DFT results

Within r2SCAN+U, IrScFeO6 in P-31c is found to have an rms vibrational amplitude of iron in the c direction at 298 K of 0.071 angstrom, a root-mean-square displacement of iron perpendicular to the c axis at 298 K of 0.071 angstrom, an rms vibrational amplitude of scandium in the c direction at 298 K of 0.090 angstrom, a root-mean-square displacement of scandium perpendicular to the c axis at 298 K of 0.061 angstrom, an rms vibrational amplitude of iridium in the c direction at 298 K of 0.056 angstrom and a root-mean-square displacement of iridium perpendicular to the c axis at 298 K of 0.049 angstrom.
Within r2SCAN+U and HSE06, Ba2MnPdO6 in R-3m (remark: has imaginary modes) is found to have a high-frequency relative permittivity of 6.76, a refractive index n of 2.60, a Δn of 0.284, a normal-incidence reflectance below the band gap of 0.197, an electronic polarizability of 21.0 Å³ per formula unit and a wavenumber of the highest-lying longitudinal polar phonon of 678 cm-1.
Within r2SCAN meta-GGA, Be2Rb2Si2O7 in Pnn2 (remark: signs depend on the cell's orientation) is found to have a piezoelectric stress coefficient e15 of -0.01 C/m2, a piezoelectric stress coefficient e24 of -0.01 C/m2, a piezoelectric stress coefficient e31 of 0.03 C/m2, a piezoelectric stress coefficient e32 of 0.05 C/m2 and a piezoelectric stress coefficient e33 of 0.05 C/m2.
CdC4N2H4Cl2 in C2/m was studied in r2SCAN and r2SCAN+rVV10, where its high-frequency relative permittivity equals 3.11, its ionic dielectric constant ε_ion equals 1.74, its refractive index n equals 1.76, its Δn equals 0.169, its normal-incidence reflectance below the band gap equals 0.076 and its electronic polarizability equals 16.2 Å³ per formula unit.
Within r2SCAN meta-GGA, Ag2Sr5O8 in I4/mmm is found to have a square root of the per-axis mean-square displacement (MSD) of Ag at 298 K of 0.073 angstrom, a square root of the per-axis mean-square displacement (MSD) of Sr at 298 K of 0.090 angstrom and a square root of the per-axis mean-square displacement (MSD) of O at 298 K of 0.092 angstrom.
Y2AgBiO6 in R3 was studied in r2SCAN meta-GGA, where its static εr equals 14.1.
ordered W0.75Mo0.25 in Fm-3m was studied in PBEsol + SOC, where its ωp equals 6.8 eV, its vF,rms equals 0.82 ×10⁶ m/s, its ħω_ln equals 20 meV, its coupling-weighted RMS phonon energy equals 22 meV, its product λ⟨ω²⟩ of electron-phonon coupling strength and mean-square phonon energy equals 130 meV² and its energy below which phonons contribute 50% of the EPC constant λ equals 21 meV.
Electrons as charge carriers in 6H-perovskite MgBa3Sb2O9 was studied in r2SCAN + SOC, where its thermopower at room temperature for a doping level of 1e+18 cm⁻³ equals -380 uV/K, its thermopower at room temperature for a doping level of 1e+19 cm⁻³ equals -192 uV/K and its thermopower at room temperature for a doping level of 1e+20 cm⁻³ equals -62 uV/K.
Within r2SCAN meta-GGA, Mg2Ba2As2O in C2/m is found to have a vibrational free energy F_vib at T = 50 K of 34 meV per atom, a vibrational free energy F_vib at T = 100 K of 29 meV per atom, a vibrational free energy F_vib at T = 200 K of 9 meV per atom, a vibrational free energy F_vib at T = 298 K of -22 meV per atom, a vibrational free energy F_vib at T = 600 K of -158 meV per atom and a vibrational free energy F_vib at T = 1000 K of -397 meV per atom.
Within r2SCAN meta-GGA, SrSiP2 in I-42d is found to have a Kurtz–Perry effective second-harmonic generation coefficient dKP of 22.6 pm/V, a maximum SHG coefficient d for parallel pump and harmonic polarizations of 30.9 pm/V and a Miller's delta of 0.054 pm/V.
Within r2SCAN+rVV10, GdFeO3-type ZrBaS3 (at 300 kelvin) is found to have a cutoff frequency for 50% of the phonon heat transport in 100 nm grains of 91 cm-1 and a cutoff frequency for 90% of the phonon heat transport in 100 nm grains of 177 cm-1.
Within HSE06 + SOC, p-type conduction in SnZnMgSe4 in I-4 is found to have a thermopower at room temperature for a doping level of 1e+18 cm⁻³ of 489 uV/K, a thermopower at room temperature for a doping level of 1e+19 cm⁻³ of 302 uV/K, a thermopower at room temperature for a doping level of 1e+20 cm⁻³ of 157 uV/K and a thermopower at room temperature for a doping level of 1e+21 cm⁻³ of 60 uV/K.